Simulation summary

Crystal & Symmetry & Case & Theory & Remark & Result \\
\hline
HfTaSe2Te2 & C2/m & - & r2SCAN+D3(BJ) & - & mean density of states in a window of roughly ±0.4 eV centred on EF 0.438 states/eV per atom \\
Ti3RuPd4 & P4/mmm & neutral oxygen interstitial (O_i), 32-atom supercell, referenced to the pure elements & MACE-MPA-0 (machine-learned potential) & doubtful & energy of formation -1.79 eV \\
SrCe2Au6Ge6 & Fmmm & - & PBEsol & - & net magnetic moment μ 0.09 μB per atom \\
PdAuBi6 & R-3 & (11-20) surface, thickness t = 7.0 Å & r2SCAN+SOC & - & mean density of states in a window of roughly ±0.2 eV centred on EF 0.480 states/eV per atom \\